compound & symmetry & method & result \\
\hline
DyK$_3$O$_9$Os$_2$ & P$\bar{3}$m1, #164 & DFT-r2SCAN & shortest Os–O distance 1.87 Å; shortest Dy–O distance 2.21 Å; shortest K–O distance 2.79 Å \\
CsF$_5$RbZn & Pmmm, #47 & DFT-r2SCAN & shortest Zn–F distance 1.88 Å; shortest Rb–F distance 2.95 Å; shortest Cs–F distance 3.10 Å \\
Cu$_2$F$_8$LaNa & I422, #97 & r2SCAN+U & shortest Cu–F distance 1.90 Å; shortest La–F distance 2.42 Å; shortest Na–F distance 2.43 Å \\
CuIrTi$_2$ & Cmcm, #63 & DFT-r2SCAN & shortest Ti–Cu distance 2.61 Å; shortest Ti–Ir distance 2.62 Å \\
Pd3AgZn12 & P4/mmm & DFT-r2SCAN & shortest Pd–Zn distance 2.69 Å; d$_{NN}$(Zn–Zn) 2.69 Å; shortest Ag–Zn distance 2.71 Å \\
Al$_8$HfSc$_3$ & P3m1, #156 & DFT-r2SCAN & d$_{NN}$(Al–Al) 2.58 Å; shortest Hf–Al distance 3.08 Å; shortest Sc–Al distance 3.09 Å \\
ordered SrGe$_{1.5}$Si$_{0.5}$ & Fmmm, #69 & DFT-r2SCAN & shortest Ge–Si distance 2.42 Å; shortest Sr–Ge distance 3.24 Å \\
Fe2WAl & P4/mmm & DFT-r2SCAN & shortest Fe–Al distance 2.55 Å; shortest Fe–W distance 2.58 Å \\
In$_4$LaMg$_6$ & P$\bar{6}$m2, #187 & DFT-r2SCAN & shortest Mg–In distance 2.87 Å; shortest La–In distance 3.61 Å \\
V2FeGa & F-43m & DFT-r2SCAN & shortest V–Fe distance 2.56 Å; shortest V–Ga distance 2.56 Å; d$_{NN}$(V–V) 2.56 Å \\
Ba$_3$O$_6$Te & Fm$\bar{3}$m, #225 & DFT-r2SCAN & shortest Te–O distance 1.93 Å; shortest Ba–O distance 2.49 Å \\
Al2TiBr8 & C2/c & r2SCAN+U+rVV10 & shortest Al–Br distance 2.26 Å; shortest Ti–Br distance 2.72 Å \\
SrIn2I8 & C2/m & r2SCAN+rVV10 & shortest In–I distance 2.69 Å; shortest Sr–I distance 3.27 Å \\
AtLuO & P4/nmm, #129 & r2SCAN+rVV10 & shortest Lu–O distance 2.20 Å; shortest Lu–At distance 3.39 Å \\
C$_{12}$H$_8$O$_2$ & P2$_1$/c, #14 & r2SCAN+rVV10 & shortest C–H distance 1.08 Å; shortest C–O distance 1.24 Å; d$_{NN}$(C–C) 1.35 Å \\
Al$_9$Ir$_2$Sr & I4$_1$/amd, #141 & DFT-r2SCAN & shortest Ir–Al distance 2.60 Å; shortest Sr–Al distance 3.35 Å \\